compound	symmetry	theory	electrons per atom (filled shells, Au 5d)	band centre from the Fermi level (filled shells, Au 5d) [eV]	electrons per atom (filled shells, Sn 5s)	band centre from the Fermi level (filled shells, Sn 5s) [eV]	electrons per atom (filled shells, Sn 5p)	band centre from the Fermi level (filled shells, Sn 5p) [eV]
Mg2Au2Sn	P4/mbm	r2SCAN	9.8	-5.17	1.7	-7.19	3.2	-3.20